{"compound": "NiPt₃Si₄Ta₄", "space_group": "P-43m", "method": "SCAN", "remark": "doubtful: it includes the strain energy of another functional's geometry", "energy of mixing from TaPtSi and TaNiSi in the F-43m structure [meV/atom]": -28.49}